Calculated properties

| Compound | Case | Functional | Remark | Mean tilt of the tails from the surface normal [degrees] |
|---|---|---|---|---|
| unfunctionalized AlN(10-10) | ordered monolayer of the thiol C8H18S (R-SH → RS* + H*, R = octyl, H* on a surface anion), surface density 4.32 molecules per nm², 2 in each cell | rev-vdW-DF2 | this kind of calculation missed its lab check; such tilts were far too large | 33.5 |
| bare (001)-oriented monoclinic HfO2 surface | ordered monolayer of the carboxylic acid C7H6O2 (R-COOH → RCOO* + H*, R = phenyl, H* on a surface anion), surface density 3.79 molecules per nm², 2 in each cell | rev-vdW-DF2 | this kind of calculation missed its lab check; such tilts were far too large; includes a rearrangement of the surface | 30 |
| anatase-type TiO2 with a clean exposed (101) plane | ordered monolayer of the thiol C11H22S (R-SH → RS* + H*, R = undec-10-enyl, H* on a surface anion), surface density 3.45 molecules per nm², 2 in each cell | rev-vdW-DF2 | this kind of calculation missed its lab check; such tilts were far too large; protons moved, so the layer isn't quite the equation's product | 52 |
| bare Ru(0001) | ordered monolayer of the phosphonic acid C4H11O3P (R-PO(OH)2 → RPO3H* + ½ H2, R = butyl), 4.54 molecules per nm², 2 per cell | rev-vdW-DF2 | this kind of calculation missed its lab check; such tilts were far too large | 44 |
| low-cristobalite SiO2(101) with single (non-geminal) silanols at an areal density of 4.9 nm⁻² | ordered monolayer of the aminosilane C14H16F17NSi (O-H* + R-SiMe2(NMe2) → O-SiMe2R* + HNMe2, R = 1H,1H,2H,2H-perfluorodecyl), surface density 2.45 molecules per nm², 2 in each cell | rev-vdW-DF2 | this kind of calculation missed its lab check; such tilts were far too large | 47 |
| bare Cu(111) substrate | ordered monolayer of the thiol C10H5F17S (R-SH → RS* + ½ H2, R = 1H,1H,2H,2H-perfluorodecyl), surface density 3.64 molecules per nm², 2 in each cell | rev-vdW-DF2 | this kind of calculation missed its lab check; without the metal adatoms that real thiolates bind; such tilts were far too large | 25 |
| bare Mo(110) substrate | ordered monolayer of the thiol C12H10S (R-SH → RS* + ½ H2, R = biphenyl-4-yl), surface density 4.77 molecules per nm², 2 in each cell | rev-vdW-DF2 | this kind of calculation missed its lab check; such tilts were far too large | 14.5 |
| unfunctionalized TiN(100) | ordered monolayer of the thiol C4H10S (R-SH → RS* + ½ H2, R = butyl), surface density 4.48 molecules per nm², 2 in each cell | rev-vdW-DF2 | this kind of calculation missed its lab check; such tilts were far too large | 43 |
| bare Rh(111) substrate | ordered monolayer of the phosphonic acid C12H27O3P (R-PO(OH)2 → RPO3H* + ½ H2, R = dodecyl), surface density 4.6 molecules per nm², 2 in each cell | rev-vdW-DF2 | this kind of calculation missed its lab check; such tilts were far too large | 33.5 |
| bare (001)-oriented monoclinic WO3 surface | ordered monolayer of the thiol C11H24S (R-SH → RS* + H*, R = undecyl, H* on a surface anion), surface density 3.69 molecules per nm², 2 in each cell | rev-vdW-DF2 | this kind of calculation missed its lab check; such tilts were far too large; protons moved, so the layer isn't quite the equation's product | 49 |
| clean alpha-Al2O3 (0001) | ordered monolayer of the thiol C6H6S (R-SH → RS* + H*, R = phenyl, H* on a surface anion), surface density 5.11 molecules per nm², 2 in each cell | rev-vdW-DF2 | this kind of calculation missed its lab check; such tilts were far too large | 21 |
| unfunctionalized Cu2O(111) | ordered monolayer of the phosphonic acid C6H2F5O3P (R-PO(OH)2 → RPO3H* + H*, R = pentafluorophenyl, H* on a surface anion), surface density 2.15 molecules per nm², 2 in each cell | rev-vdW-DF2 | this kind of calculation missed its lab check; such tilts were far too large; a non-stoichiometric surface may be more stable; a proton has passed between the heads, so the equation gives their average form; includes a rearrangement of the surface | 25 |